Within transition-state theory on optB88-vdW//r2SCAN+rVV10, MoCl5 adsorbed on a full inhibitor layer of butylphosphonic acid (bound by BuPO3H2 + OH* → PC4H10O3* + H2O; 0.7 per nm²) on methyl-functionalized amorphous SiO₂ (model of SiOCH) with 2.8 Si-CH₃/nm² and 1.4 OH/nm² (at a gas pressure of 10 Pa, in a 1.45 nm² simulation cell) (remark: not checked against measurements; one patch of a glass that a learned potential made; the slab may have a lower form; with estimated vibrations) is found to have a log10 of the equilibrium fractional coverage by the intact molecule, ignoring reactions (400 °C) of -3.1.
Within transition-state theory on r2SCAN+rVV10, WCl5 adsorbed on Cu₂O(100) model of the Cu native oxide, with 5.6 bridging OH sites per nm² (at a gas pressure of 10 Pa, in a 1.43 nm² simulation cell) (remark: not checked against measurements; a lower, reacted state exists; an electron probably moves on adsorption; includes a rearrangement of the surface) is found to have a log10 of the equilibrium fractional coverage by the intact molecule, ignoring reactions (250 °C) of 0.0.
1-hexyne adsorbed on amorphous Si₃N₄ with 4.3 NH₂ and 4.3 NH per 100 Å² of surface (at a gas pressure of 10 Pa, in a 1.16 nm² simulation cell) was studied in transition-state theory on r2SCAN+rVV10 (remark: not checked against measurements; one patch of a glass that a learned potential made; the slab has a lower form), where its log10 of the equilibrium fractional coverage by the intact molecule, ignoring reactions (250 °C) equals -6.1.
Trimethylindium adsorbed on a full inhibitor layer of butanethiol (bound by BuSH → C4H9S* + ½ H2; 5.9 per nm²), less one molecule per cell, on bare Mo(110) (1.54 nm² cell, gas at 10 Pa) was studied in transition-state theory on rev-vdW-DF2//r2SCAN+rVV10 (remark: not checked against measurements; with estimated vibrations), where its log10 of the equilibrium fractional coverage by the intact molecule, ignoring reactions (250 °C) equals -9.4.
MoO2Cl2 adsorbed on a full inhibitor layer of benzotriazole (bound by benzotriazole + OH* → C6H4N3* + H2O; 3.6 per nm²) on amorphous Al₂O₃ with 7.2×10¹⁴ OH/cm² (at a gas pressure of 10 Pa, in a 1.11 nm² simulation cell) was studied in transition-state theory on optB88-vdW//r2SCAN+rVV10 (remark: not checked against measurements; one patch of a glass that a learned potential made; the slab has a lower form; with estimated vibrations), where its log10 of the equilibrium fractional coverage by the intact molecule, ignoring reactions (400 °C) equals -8.9.
MoOCl4 adsorbed on a full inhibitor layer of butylphosphonic acid (bound by BuPO3H2 → PC4H10O3* + ½ H2; 5.6 per nm²), less one molecule per cell, on bare TiN(100) (1.78 nm² cell, gas at 10 Pa) was studied in transition-state theory on rev-vdW-DF2//r2SCAN+rVV10 (remark: not checked against measurements; each molecule is taken to wait as the bound ion; the adsorbed precursor is ionized, so this holds only at about one per cell; with estimated vibrations), where its log10 of the equilibrium fractional coverage by the intact molecule, ignoring reactions (400 °C) equals -2.7.
Bis(cyclopentadienyl)cobalt adsorbed on a full inhibitor layer of aniline (bound by aniline → C6H6N* + ½ H2; 5.4 per nm²), less one molecule per cell, on pristine Cu(111) (at a gas pressure of 10 Pa, in a 1.48 nm² simulation cell) was studied in transition-state theory on optB88-vdW//r2SCAN+rVV10 (remark: not checked against measurements; with estimated vibrations), where its log10 of the equilibrium fractional coverage by the intact molecule, ignoring reactions (250 °C) equals -4.1.
Bis(tert-butylimido)bis(dimethylamido)molybdenum adsorbed on a full inhibitor layer of ethanol (bound by EtOH → C2H5O* + ½ H2; 6.7 per nm²) on pristine W(110) (at a gas pressure of 10 Pa, in a 1.48 nm² simulation cell) was studied in transition-state theory on optB88-vdW//r2SCAN+rVV10 (remark: not checked against measurements; with estimated vibrations), where its log10 of the equilibrium fractional coverage by the intact molecule, ignoring reactions (250 °C) equals -6.4.
Bis(2,4-dimethylpentadienyl)ruthenium adsorbed on amorphous HfO₂ with 6.7×10¹⁴ OH/cm² (at a gas pressure of 10 Pa, in a 1.19 nm² simulation cell) was studied in transition-state theory on rev-vdW-DF2//r2SCAN+rVV10 (remark: not checked against measurements; one patch of a glass that a learned potential made), where its log10 of the equilibrium fractional coverage by the intact molecule, ignoring reactions (250 °C) equals -3.3.
Tetrakis(tert-butoxo)hafnium adsorbed on a full inhibitor layer of 3-hexyne (bound by hexyne → C6H9* + ½ H2; 3.2 per nm²), less one molecule per cell, on pristine Ru(0001) (at a gas pressure of 10 Pa, in a 1.57 nm² simulation cell) was studied in transition-state theory on r2SCAN+rVV10 (remark: not checked against measurements; with estimated vibrations), where its log10 of the equilibrium fractional coverage by the intact molecule, ignoring reactions (250 °C) equals -9.3.
Within transition-state theory on optB88-vdW//r2SCAN+rVV10, butylphosphonic acid adsorbed on H-passivated Si(100)-2×1 with each dimer atom bonded to one H (at a gas pressure of 10 Pa, in a 1.18 nm² simulation cell) (remark: not checked against measurements) is found to have a log10 of the equilibrium fractional coverage by the intact molecule, ignoring reactions (250 °C) of -7.2.
Within transition-state theory on ωB97M-V//r2SCAN+rVV10, HfCl4 adsorbed on a full inhibitor layer of acetylacetone (enol) (bound by Hacac + OH* → C5H7O2* + H2O; 3.1 per nm²), less one molecule per cell, on amorphous Ta2O5 with 4.7 OH per nm² (1.27 nm² cell, gas at 10 Pa) (remark: not checked against measurements; one patch of a glass that a learned potential made; the slab has a lower form; with estimated vibrations) is found to have a log10 of the equilibrium fractional coverage by the intact molecule, ignoring reactions (250 °C) of 0.0.